| compound | symmetry | system | functional | remark | result |
|---|---|---|---|---|---|
| Sr6N2OF3 | C2/m, monoclinic | - | hybrid DFT (HSE06) | doubtful: it includes the strain energy of another functional's geometry | formation energy from the elements -2.11 eV atom⁻¹ |
| RbO2F2(010) | C2/m, monoclinic | film 8.8 angstroms in thickness | hybrid DFT (HSE06) | - | ionization potential (IP) 7.16 eV |
| LaYCu2S2Te2 | Pc, monoclinic | - | DFT (r2SCAN) | - | hole eff. mass (directional harmonic avg.) 0.379 m_e; Hill-averaged shear modulus G_H 31.76 GPa; modulus of elasticity (Hill average) 82.03 GPa; energy of mixing ΔE_mix (reference states: YCuSTe and LaCuSTe, both in space group P21/c) 7.218 meV/atom; Poisson's ratio (Voigt–Reuss–Hill average) 0.291; isotropic aggregate V_P 4.190 km s⁻¹ |
| Pb3SnSe2Te2 | P4mm, tetragonal | Ag_Sn, 1 in every 4 substituted | MACE-MPA-0 (machine-learned potential) | doubtful: it includes the strain energy of another functional's geometry | substitutional energy 0.62 eV |
| V2OF4 | C2/c, monoclinic | - | r2SCAN+rVV10 | - | volume per atom 11.4 A^3/atom |
| Li12Bi3Sb | Imm2 | - | DFT (PBEsol) | - | effective mass of electrons 0.27 m_e |
| Sr2NbO4(100) | I4/mmm, tetragonal | film 4.0 angstroms in thickness | HSEsol | - | work function Φ 2.27 eV |
| ordered Sn0.6Ge0.4SSe | P1, triclinic | - | HSE06+D3(BJ) | - | calculated max. energy gap near E_F 1.043 eV; calculated E_gap (HOMO-LUMO) 1.043 eV |
| ordered Zr2ZnIn0.5Ga0.5 | Cmmm, orthorhombic | - | DFT (r2SCAN) | doubtful: it includes the strain energy of another functional's geometry | energy of mixing ΔE_mix (reference states: Zr2ZnIn and Zr2ZnGa, both in space group I4/mmm) 10.41 meV/atom |
| ordered MgCu2Si0.5Ge0.5S3Se | Cm, monoclinic | - | DFT (PBEsol) | - | volume per atom 19.5 A^3/atom |
| Nb2W2CN3 | P3m1, trigonal | - | hybrid DFT (HSE06) | - | formation energy from the elements -0.69 eV atom⁻¹ |
| Mg2AgGaSe4 | I-42m | Au substituting for Ag, 1 in 8 | LC-ωPBE | - | calculated max. energy gap near E_F 6.996 eV; calculated E_gap (HOMO-LUMO) 6.996 eV |
| CaMg2Cu2(010) | C2/m, monoclinic | film 8.1 angstroms in thickness | MS-B86bl | - | density of states within about 0.2 eV of the Fermi energy 0.496 states/eV per atom |
| TaMoNiAl(110) | F-43m, cubic | film 4.3 angstroms in thickness | MACE-MPA-0 (machine-learned potential) | - | surface energy 1.83 J/m2 |
| ZrSn2S4Se2 | C2/m, monoclinic | ultrathin sheet, 2L | HSE06+D3 | - | ionization potential (IP) 6.87 eV |
| HfZrNbS6 | P312, trigonal | ultrathin sheet, 2L | vdW-DF3-opt2 | - | density of states within about 0.2 eV of the Fermi energy 0.503 states/eV per atom |
| Sr4Ag(010) | Fdd2, orthorhombic | film 11.3 angstroms in thickness | MS-PBEl | - | work function Φ 2.44 eV |
| CuB2C8N8 | C2/m | sheet, 2 layers | r2SCAN+D3(BJ) | - | nearest-neighbor distance averaged over all atoms 1.236 Å; height difference Δz between the highest and lowest atoms 15.77 Å; average spacing between neighboring layers 6.018 Å |
| Y3Ni2CuAl3(10-10) | P-62m, hexagonal | film 12.1 angstroms in thickness | MACE-MPA-0 (machine-learned potential) | - | surface energy 1.35 J/m2 |
| platinum silicide(110) | I4/mcm, tetragonal | film 11.6 angstroms in thickness | DFT (r2SCAN) | - | density of states within about 0.2 eV of the Fermi energy 0.238 states/eV per atom |
| Nb3Co | Pm-3n, cubic | - | MACE-MPA-0 (machine-learned potential) | - | volume per atom 16.2 A^3/atom |
| LiNbO3-type ZnGeO3 | R3c | Mn substituting for Zn, 1 in 8 | hybrid DFT (HSE06) | - | substitutional energy -0.76 eV |
| SrMgHfPt2 | I-4m2, tetragonal | - | PET-OMAD-S (machine-learned potential) | - | formation energy from the elements -0.79 eV atom⁻¹ |
| CdMn2Br6 | C2/m, monoclinic | - | hybrid DFT (HSE06) | - | maximum atom-resolved spin moment 4.569 μ_B |
| CaCuO2 | P4/mmm, tetragonal | W_Ca, x_W = 12.5% | BEEF-vdW | - | density of states within about 0.4 eV of the Fermi energy 0.312 states/eV per atom |
| Mg8Ag2In | Imm2 | (010) surface, 7.1 Å film | HISS | - | density of states within about 0.2 eV of the Fermi energy 0.281 states/eV per atom |
| L12 TaIr3 | Pm-3m | Pt substituting for Ir, 1 in 24 | DFT (r2SCAN) | - | unit-cell parameter a 3.907 Å; average of the 12 shortest interatomic distances from the doping site 2.775 Å; relative change in volume per atom 0.169 % |
| Sb4Te3 | R-3m | Mn substituting for Sb (site 4 of 4), 12.5% Mn | r2SCAN+rVV10 | doubtful: the moment doesn't fit the electron count, so bands are partly filled on this k-mesh | total spin moment per cell 4.444 μ_B; maximum atom-resolved spin moment 4.364 μ_B |
| ordered SrZr0.5Ti0.5O3 | C2/m, monoclinic | Ag_Sr, 1 in every 6 substituted | DFT (r2SCAN) | - | unit-cell parameter a 9.755 Å; unit-cell edge length b 5.668 Å; lattice parameter c 5.715 Å; average of the 5 shortest interatomic distances from the doping site 2.351 Å; relative change in volume per atom -0.519 % |
| Li2PbGeSe4(100) | I-42m, tetragonal | film 10.3 angstroms in thickness | optB86b-vdW | - | ionization potential (IP) 5.95 eV |
| BaSr2Te3 | C2/c, monoclinic | - | DFT (PBEsol) | - | transverse sound velocity v_t of the polycrystalline aggregate 1.991 km s⁻¹; elastic Debye temperature θ_D 195.8 K |
| PtTeSeS3 | P1 | - | rVV10 | - | bulk modulus K 33 GPa |